compound & space group & method & result \\
\hline
Tl$_3$PS$_4$ & Pnma & r2SCAN+rVV10 & mean electron mass 1.40 m_e \\
ReH6Cl12 & P-1 & r2SCAN+rVV10 & mean Bader charge (Re) 2.13 e; mean Bader charge (H) 0.36 e; mean Bader charge (Cl) -0.36 e \\
CdMn2SnO6 & R3 & r2SCAN+U & mean Bader charge (Cd) 1.34 e; mean Bader charge (Mn) 1.79 e; mean Bader charge (Sn) 2.52 e; mean Bader charge (O) -1.24 e \\
BaIrB & Cmce & r2SCAN & reflectance (450 nm) 45 %; reflectance (550 nm) 45 %; reflectance (633 nm) 42 %; reflectance (650 nm) 42 % \\